*BH₂Cl → *BH₂ + *Cl over Ni(111) was studied in rev-vdW-DF2, where its length of the breaking B-Cl bond in the transition state equals 2.06 Å, its imaginary frequency of the transition state (magnitude, rigid slab) equals 98 cm⁻¹, its Bader charge on the adsorbate in the transition state (net) equals -0.41 e and its ΔZPE‡ (forward) equals -0.02 eV. the gas-phase dissociative electron attachment e⁻ + RuMe(CO) → Ru(CO)⁻ + CH3 was studied in ωB97M-V//ωB97X-D3(BJ) (remark: not checked against measurements), where its thermochemical threshold Eth(0 K) equals 1.37 eV. a free pair of neutral krypton and tin atoms (lowest electronic state found, classical scattering by the repulsive part of the potential, Kr striking Sn at rest, by laboratory energy) was studied in scalar-relativistic r2SCAN (remark: not checked against measurements), where its Sn at 171 eV equals 433 eV Å², its Sn at 512 eV equals 798 eV Å², its Sn at 1706 eV equals 1480 eV Å² and its Sn at 5118 eV equals 2310 eV Å². Within HSE06 (relaxed in HSE06), a substitutional fluorine impurity (F_O) in amorphous In-Ga-Zn-O of composition In:Ga:Zn = 2:1:3 (at an O site originally bonded to Zn at 1.94 Å, Zn at 1.97 Å, In at 2.12 Å, In at 2.27 Å) (remark: a learned potential made the glass; not checked against measurements; one site in one model; the ion has left its site, so it's more like an interstitial near a neutral vacancy) is found to have an E_CBM - E(+/-) of -0.47 eV. the ionizing collision of an electron with a free C₃F₃ molecule producing CFCCF + F⁺ + 2e (parent molecule: trifluoropropargyl radical) was studied in PBE0-D3(BJ)//ωB97X-D3(BJ) (remark: not checked against measurements; a ground state's spin is unsure), where its thermochemical threshold Eth(0 K) equals 22.36 eV. TiSi [Pnma] (0.2 at.% excess Si) was studied in PBEsol + dilute-defect thermodynamics (remark: the same calculation in r2SCAN missed its lab check on diffusion in compounds; a lower path may exist), where its Q_eff ∥ b (300 °C, Si antisite-vacancy pair, formation + migration) equals 2.94 eV. Within r2SCAN-D4//ωB97X-D3(BJ), the electron-induced heterolytic cleavage AlHBr → AlBr⁺ + H⁻ in the gas phase (remark: not checked against measurements) is found to have a thermochemical threshold Eth(0 K) of 9.88 eV. An O atom (bonded to 4 In at 2.19 to 2.27 Å) in amorphous InZnO_x (In/Zn = 5/1) (defect-free, quenched sample 1) was studied in LAK on r2SCAN geometries (remark: such values missed their lab check; a learned potential made the glass), where its ¹⁷O quadrupolar coupling constant C_Q equals 1.09 MHz.